Calculated properties

## Ga3Al5Co6 (Pm, #6)
HISS results
remark: doubtful: it includes the strain energy of another functional's geometry
ΔH_mix relative to Co3Ga4 (R-3m) and Co3Al4 (R-3m): -16.59 meV per atom